{"compound": "SnBiSbSe4", "space_group": "R3m", "system": "sheet, 2 layers", "method": "LDA", "theoretical band-gap energy [eV]": 0.2}
{"compound": "NaTaN2(11-20) slab", "space_group": "R-3m", "system": "film thickness 7.8 Å", "method": "PBEsol", "electron affinity (EA) [eV]": 2.9}
{"compound": "NaBeAs(11-20) slab", "space_group": "P63/mmc", "system": "film thickness 5.7 Å", "method": "HSEsol", "electron affinity (EA) [eV]": 3.0}
{"compound": "scheelite-type CaZnF4(001) slab", "system": "film thickness 8.4 Å", "method": "LDA", "electron affinity (EA) [eV]": 3.9}
{"compound": "Ru5Si3", "space_group": "Pbam", "system": "neutral Si vacancy (V(Si)) (13-fold site), 32-atom cell, Si-rich growth conditions", "method": "PBE", "defect formation energy [eV]": 3.5}
{"compound": "Ca2OsH6(111) slab", "space_group": "Fm-3m", "system": "film thickness 4.1 Å", "method": "PBE0@PBE", "theoretical band-gap energy [eV]": 4.4}
{"compound": "double perovskite Ba2NaOsO6", "system": "substitutional Cs impurity at the Ba site (Cs(Ba)), 1 out of 8", "method": "PET-OMat-S (machine-learned potential)", "substitution energy E_sub [eV]": 3.1}
{"compound": "BiSbSe2Te", "space_group": "R3m", "method": "r2SCAN+D3(BJ)", "average electron effective mass [m0]": 0.13}
{"compound": "Sn2GeSeTe2", "space_group": "P3m1", "method": "PBEsol", "isotropic shear modulus μ (Hill approximation) [GPa]": 28.33, "Young's modulus E in the Hill approximation [GPa]": 70.06, "C11 [GPa]": 90.72, "C12 [GPa]": 21.89, "C13 [GPa]": 30.61}
{"compound": "c-Si(111) slab", "system": "hydrogen-terminated film, 12.6 Å thick", "method": "HSEsol", "ionisation energy [eV]": 5.2}
{"compound": "ScAlN2(110) slab", "space_group": "P4/mmm", "system": "film thickness 10.7 Å", "method": "LDA", "mean distance to the closest neighbouring atom [angstrom]": 2.062, "vertical distance between the film's topmost and bottommost nuclei [angstrom]": 8.623, "min. internuclear distance [angstrom]": 1.964}
{"compound": "Si2N2O(110) slab", "space_group": "Cmc21", "system": "film thickness 4.7 Å", "method": "PBE", "ionisation energy [eV]": 6.8}
{"compound": "CuPt-type InAlP2", "system": "substitutional Zn impurity at the In site (Zn(In)), 1 out of 7", "method": "r2SCAN", "remark": "doubtful: it includes the strain energy of another functional's geometry", "substitution energy E_sub [eV]": 0.7}
{"compound": "TeO3(100) slab", "space_group": "Pnma", "system": "film thickness 13.2 Å", "method": "RPBE", "theoretical direct band gap [eV]": 0.375}
{"compound": "CO2", "system": "thin film exposing the (0001) face, ~8 Å thick", "method": "HSE06@PBE", "electron affinity (EA) [eV]": 3.1}
{"compound": "Ba2ZrS4", "space_group": "I4/mmm", "system": "(100) surface, 9.9 Å film", "method": "PBEsol", "mean distance to the closest neighbouring atom [angstrom]": 2.649, "vertical distance between the film's topmost and bottommost nuclei [angstrom]": 7.844, "min. internuclear distance [angstrom]": 2.384}